formula; space group; system; method; remark; result
RuIr; P-6m2; -3.6% biaxial strain in the (0001) plane; PBE; -; "density of states within about 0.2 eV of the Fermi level 0.990 states/eV per atom; mean Fermi velocity 5.466 10⁵ m/s; mean in-plane stress, positive in tension -30.59 GPa"
cubic ZrSe2; Fm-3m, no. 225; -; LDA; doubtful; density of states within about 0.2 eV of the Fermi level 0.535 states/eV per atom
orthorhombic FeCoPtNi; Pmm2, no. 25; uniaxial [010] strain of -0.8%; PBE; -; "density of states within about 0.2 eV of the Fermi level 0.994 states/eV per atom; mean Fermi velocity 2.837 10⁵ m/s; spin polarisation near the Fermi level -60.38 %; largest spin moment on one atom 2.752 μB"
orthorhombic Pt3Zn3Sn2; Pmm2, no. 25; -; PBEsol; -; density of states within about 0.2 eV of the Fermi level 0.362 states/eV per atom
tetragonal Th2Tl; I4/mcm, no. 140; -; r²SCAN+D3(BJ)-ATM; -; density of states within about 0.2 eV of the Fermi level 0.969 states/eV per atom
tetragonal Li2FeTe2; P-4m2, no. 115; -; LDA; not the ground state; "density of states within about 0.2 eV of the Fermi level 0.967 states/eV per atom; spin polarisation near the Fermi level -97.77 %; largest spin moment on one atom 3.153 μB"
CoNi3Ge2Si2; Pm; +4.5% biaxial strain in the (001) plane, other dimensions held; PBEsol; -; "density of states within about 0.2 eV of the Fermi level 0.334 states/eV per atom; energy relative to the unstrained cell 56.75 meV/atom; mean in-plane stress, positive in tension 14.57 GPa"
Al2AsP; P-6m2; -; LDA; doubtful; density of states within about 0.2 eV of the Fermi level 0.082 states/eV per atom
rhombohedral ordered Ge0.5Si2.5C; R3m, no. 160; +2% biaxial strain in (0001), no Poisson relaxation; LDA; -; density of states within about 0.2 eV of the Fermi level 0.224 states/eV per atom
monoclinic Ta3WC2N2; Cm, no. 8; +2.4% biaxial strain in (100), no Poisson relaxation; TPSS; -; density of states within about 0.2 eV of the Fermi level 0.417 states/eV per atom
B20 NiSi; P2_13, no. 198; -; PBE; -; density of states within about 0.2 eV of the Fermi level 0.340 states/eV per atom
trigonal Ru2PtNi; P3m1, no. 156; under biaxial strain of -1% in the (0001) plane; r²SCAN; doubtful: the average over energy may be far from the value at the Fermi level itself, and can even change the other way; density of states within about 0.2 eV of the Fermi level 1.229 states/eV per atom
Ta5CAs4; R-3m; at 3 GPa; PBEsol; -; density of states within about 0.2 eV of the Fermi level 0.658 states/eV per atom
rhombohedral SbBN2; R3m, no. 160; -; r²SCAN+rVV10; -; "density of states within about 0.2 eV of the Fermi level 0.211 states/eV per atom; mean Fermi velocity 5.218 10⁵ m/s"
hexagonal LuTe; P6_3/mmc, no. 194; -; PW91; -; "density of states within about 0.2 eV of the Fermi level 0.826 states/eV per atom; mean Fermi velocity 3.888 10⁵ m/s"
orthorhombic In2GaPAs2; Immm, no. 71; at 4 gigapascals; r²SCAN; -; density of states within about 0.2 eV of the Fermi level 0.480 states/eV per atom
hexagonal VN; P6_3/mmc, no. 194; in the unit cell of MoN; r²SCAN+rVV10; -; density of states within about 0.2 eV of the Fermi level 0.415 states/eV per atom
tetragonal Hf2TiP2O; I4/mmm, no. 139; -; PBEsol; -; density of states within about 0.2 eV of the Fermi level 0.723 states/eV per atom
PtIrCu2; R3m; -; LAK; -; "density of states within about 0.2 eV of the Fermi level 0.874 states/eV per atom; mean Fermi velocity 3.686 10⁵ m/s"
SnSiGe2; Fmm2; +3% biaxial strain in the (001) plane, other dimensions held; PBEsol; -; "density of states within about 0.2 eV of the Fermi level 0.083 states/eV per atom; energy relative to the unstrained cell 18.06 meV/atom; mean in-plane stress, positive in tension 3.521 GPa"
cubic PtTi; Pm-3m, no. 221; in the unit cell of CoTi; PBEsol; -; "density of states within about 0.2 eV of the Fermi level 1.246 states/eV per atom; mean Fermi velocity 4.642 10⁵ m/s; elastic constant C11 346.8 GPa; elastic constant C12 513.9 GPa; elastic constant C44 132.3 GPa"
TaInPI; -; free-standing 2D crystal; rSCAN; -; density of states within about 0.2 eV of the Fermi level 0.585 states/eV per atom
monoclinic BaSc2ZrS4; C2/m, no. 12; under biaxial strain of -0.75% in the (001) plane; WC; -; density of states within about 0.2 eV of the Fermi level 0.389 states/eV per atom
tetragonal GaSb; P4/mmm, no. 123; at 6 gigapascals; PBEsol; -; density of states within about 0.2 eV of the Fermi level 0.450 states/eV per atom